Compound, System, Method, Remark, Result
"MeCHO adsorbed on hydroxylated monoclinic HfO2(-111), with 2.3 terminal OH and 2.3 bridging OH per nm²", "coverage 0.76 × 10¹⁴ cm⁻², molecular state", r2SCAN+rVV10, a bond of the surface opens, slab deformation energy 1.52 eV; energy cost of distorting the adsorbate from its free geometry to its adsorbed geometry 1.72 eV; interaction energy between the deformed adsorbate and the deformed surface -4.70 eV; dispersion component of the adsorption energy from the nonlocal correlation functional -0.31 eV
"aniline adsorbed on Mo(110), with half a layer of O in threefold hollows (2×1)", "coverage 0.89 × 10¹⁴ cm⁻², molecular state", r2SCAN+rVV10, -, slab deformation energy 0.21 eV; energy cost of distorting the adsorbate from its free geometry to its adsorbed geometry 0.06 eV; interaction energy between the deformed adsorbate and the deformed surface -1.65 eV; dispersion component of the adsorption energy from the nonlocal correlation functional -0.56 eV
"atomic N adsorbed on TiN(111), with a full layer of NH in the places of the next N", 1.08 adsorbates per nm², r2SCAN+rVV10, an idealized termination; a bond of the surface opens, slab deformation energy 3.78 eV; interaction energy between the deformed adsorbate and the deformed surface -7.15 eV; dispersion component of the adsorption energy from the nonlocal correlation functional -0.10 eV; change in zero-point vibrational energy on adsorption 0.12 eV; highest harmonic vibrational frequency of the adsorbate 1157 cm⁻¹
N2H4 adsorbed on W(110)-(2×1)-O with 0.5 ML O in threefold hollows, "coverage 0.88 × 10¹⁴ cm⁻², molecular state", r2SCAN+rVV10, -, slab deformation energy 0.39 eV; energy cost of distorting the adsorbate from its free geometry to its adsorbed geometry 0.35 eV; interaction energy between the deformed adsorbate and the deformed surface -2.42 eV; dispersion component of the adsorption energy from the nonlocal correlation functional -0.34 eV; change in zero-point vibrational energy on adsorption 0.11 eV; highest harmonic vibrational frequency of the adsorbate 3493 cm⁻¹
"TiBr4 adsorbed on Si(100)-(2×1) with one OH and one H per dimer, all OH on the same side of the row", "coverage 0.85 × 10¹⁴ cm⁻², molecular state", r2SCAN+rVV10, -, slab deformation energy 0.22 eV; energy cost of distorting the adsorbate from its free geometry to its adsorbed geometry 0.56 eV; interaction energy between the deformed adsorbate and the deformed surface -1.64 eV; dispersion component of the adsorption energy from the nonlocal correlation functional -0.45 eV; change in zero-point vibrational energy on adsorption 0.01 eV; highest harmonic vibrational frequency of the adsorbate 368 cm⁻¹
"Si(nPr)(OMe)3 adsorbed on dried amorphous SiO2, with strained, exposed Si and 1.4 free OH per nm²", "coverage 0.69 × 10¹⁴ cm⁻², molecular state", r2SCAN+rVV10, "one small patch, and a learned potential made the glass; the surface is metastable, as it has a lower form", slab deformation energy 2.43 eV; energy cost of distorting the adsorbate from its free geometry to its adsorbed geometry 3.08 eV; interaction energy between the deformed adsorbate and the deformed surface -7.61 eV; dispersion component of the adsorption energy from the nonlocal correlation functional -0.53 eV
"MeOH adsorbed on fluorinated rutile SnO2(110), with 4.7 terminal F and 4.7 bridging F per nm²", "coverage 0.78 × 10¹⁴ cm⁻², molecular state", r2SCAN+rVV10, -, slab deformation energy 0.87 eV; energy cost of distorting the adsorbate from its free geometry to its adsorbed geometry 0.05 eV; interaction energy between the deformed adsorbate and the deformed surface -1.79 eV; dispersion component of the adsorption energy from the nonlocal correlation functional -0.23 eV; change in zero-point vibrational energy on adsorption 0.09 eV; highest harmonic vibrational frequency of the adsorbate 3434 cm⁻¹
Mo(NtBu)2(NMe2)2 adsorbed on bare Ru(0001), "coverage 0.63 × 10¹⁴ cm⁻², molecular state", r2SCAN+rVV10, "partly dissociated, with a bond stretched by over 18%", slab deformation energy 0.52 eV; energy cost of distorting the adsorbate from its free geometry to its adsorbed geometry 6.55 eV; interaction energy between the deformed adsorbate and the deformed surface -11.54 eV; dispersion component of the adsorption energy from the nonlocal correlation functional -1.93 eV
"HF adsorbed on fluorinated anatase TiO2(001), with 4.7 terminal F per nm²", "coverage 0.78 × 10¹⁴ cm⁻², molecular state", r2SCAN+rVV10, the real surface's reconstruction is left out, slab deformation energy 0.94 eV; energy cost of distorting the adsorbate from its free geometry to its adsorbed geometry 0.12 eV; interaction energy between the deformed adsorbate and the deformed surface -1.71 eV; dispersion component of the adsorption energy from the nonlocal correlation functional -0.16 eV; change in zero-point vibrational energy on adsorption 0.08 eV; highest harmonic vibrational frequency of the adsorbate 2728 cm⁻¹
"pyridine adsorbed on fluorinated monoclinic ZrO2(-111), with 18.0 F per nm²", "coverage 0.75 × 10¹⁴ cm⁻², molecular state", r2SCAN+rVV10, "the surface is metastable, as it has a lower form; a bond of the surface opens", slab deformation energy 0.63 eV; energy cost of distorting the adsorbate from its free geometry to its adsorbed geometry 0.03 eV; interaction energy between the deformed adsorbate and the deformed surface -2.05 eV; dispersion component of the adsorption energy from the nonlocal correlation functional -0.38 eV
CH4 adsorbed on hydroxylated α-Al2O3(0001) with 15.3 × 10¹⁴ bridging OH per cm², "coverage 0.73 × 10¹⁴ cm⁻², molecular state", r2SCAN+rVV10, -, slab deformation energy 0.00 eV; energy cost of distorting the adsorbate from its free geometry to its adsorbed geometry 0.00 eV; interaction energy between the deformed adsorbate and the deformed surface -0.17 eV; dispersion component of the adsorption energy from the nonlocal correlation functional -0.10 eV; change in zero-point vibrational energy on adsorption 0.03 eV; highest harmonic vibrational frequency of the adsorbate 3139 cm⁻¹
"CO/Pd(111), clean surface", "coverage 0.95 × 10¹⁴ cm⁻², molecular state", r2SCAN+rVV10, -, slab deformation energy 0.05 eV; energy cost of distorting the adsorbate from its free geometry to its adsorbed geometry 0.14 eV; interaction energy between the deformed adsorbate and the deformed surface -2.54 eV; dispersion component of the adsorption energy from the nonlocal correlation functional -0.17 eV; change in zero-point vibrational energy on adsorption 0.06 eV; highest harmonic vibrational frequency of the adsorbate 1816 cm⁻¹
SiH2Cl2 adsorbed on bare β-Ga2O3(010), "coverage 0.73 per nm², intact", r2SCAN+rVV10, "the surface is metastable, as it has a lower form; at best metastable, as a reacted form is lower in r2SCAN+rVV10", slab deformation energy 1.71 eV; energy cost of distorting the adsorbate from its free geometry to its adsorbed geometry 2.98 eV; interaction energy between the deformed adsorbate and the deformed surface -6.83 eV; dispersion component of the adsorption energy from the nonlocal correlation functional -0.41 eV; change in zero-point vibrational energy on adsorption 0.06 eV; highest harmonic vibrational frequency of the adsorbate 2326 cm⁻¹
"InCl3(ads) on β-Si3N4(0001), surface termination 6.0 NH2/nm² + 6.0 NH/nm²", "coverage 0.67 × 10¹⁴ cm⁻², molecular state", r2SCAN+rVV10, -, slab deformation energy 0.58 eV; energy cost of distorting the adsorbate from its free geometry to its adsorbed geometry 0.35 eV; interaction energy between the deformed adsorbate and the deformed surface -2.96 eV; dispersion component of the adsorption energy from the nonlocal correlation functional -0.33 eV; change in zero-point vibrational energy on adsorption 0.02 eV; highest harmonic vibrational frequency of the adsorbate 351 cm⁻¹
TiBr4 adsorbed on the clean NiAl(110) surface, "coverage 1.08 × 10¹⁴ cm⁻², molecular state", r2SCAN+rVV10, -, slab deformation energy 0.18 eV; energy cost of distorting the adsorbate from its free geometry to its adsorbed geometry 2.94 eV; interaction energy between the deformed adsorbate and the deformed surface -5.00 eV; dispersion component of the adsorption energy from the nonlocal correlation functional -0.68 eV; change in zero-point vibrational energy on adsorption 0.00 eV; highest harmonic vibrational frequency of the adsorbate 311 cm⁻¹
"AlCl3 adsorbed on Ge(100)-(2×1) with one OH and one H per dimer, all OH on the same side of the row", "coverage 0.78 × 10¹⁴ cm⁻², molecular state", r2SCAN+rVV10, -, slab deformation energy 0.36 eV; energy cost of distorting the adsorbate from its free geometry to its adsorbed geometry 0.57 eV; interaction energy between the deformed adsorbate and the deformed surface -3.30 eV; dispersion component of the adsorption energy from the nonlocal correlation functional -0.34 eV; change in zero-point vibrational energy on adsorption 0.03 eV; highest harmonic vibrational frequency of the adsorbate 658 cm⁻¹
H2O adsorbed on a free monolayer of MoSe2, "coverage 0.66 per nm², intact", r2SCAN+rVV10, -, slab deformation energy 0.00 eV; energy cost of distorting the adsorbate from its free geometry to its adsorbed geometry 0.00 eV; interaction energy between the deformed adsorbate and the deformed surface -0.15 eV; dispersion component of the adsorption energy from the nonlocal correlation functional -0.07 eV; change in zero-point vibrational energy on adsorption 0.02 eV; highest harmonic vibrational frequency of the adsorbate 3872 cm⁻¹
"SiH(NMe2)3 adsorbed on Ir(111), with a quarter layer of O in fcc hollows (2×2)", "coverage 0.98 × 10¹⁴ cm⁻², molecular state", r2SCAN+rVV10, "at best metastable, as a reacted form is lower in r2SCAN+rVV10", slab deformation energy 0.11 eV; energy cost of distorting the adsorbate from its free geometry to its adsorbed geometry 0.51 eV; interaction energy between the deformed adsorbate and the deformed surface -2.71 eV; dispersion component of the adsorption energy from the nonlocal correlation functional -0.91 eV